We ran DFT (r2SCAN) on Al replacing one Si atom near the interface of the SiO$_{2}$/Si(001) stack after H addition (3.6 Å into the Si from interface 1) (remark: one site in one model; one charge is only metastable; the passivant doesn't stay bonded at the defect; the same calculation in HSE06 missed its lab check) and found that its (0/-2) charge transition level above the Si VBM is 1.26 eV.

When an O vacancy near the interface of ZrO$_{2}$/SiO$_{2}$ on Si(001) (2.8 Å into the amorphous ZrO2 from interface 3, the second interface of SiO2 with ZrO2, at a site bonded to 4 Zr) is calculated with TASK (remark: one site in one model; a metastable level in HSE06; the glass itself may hold the carrier; the defect moves or rebonds away from this site; a lower structure may be missing; the same calculation in HSE06 missed its lab check), the (+2/+1) charge transition level above the Si VBM is 0.86 eV.